Simulation summary

Within PBEsol, Si: silicon with 1 F and 1 Sn added, and 3 Si removed, in charge state −1, structure 436d90 is found to have an energy difference ΔE with respect to the starting configuration of -0.71 eV.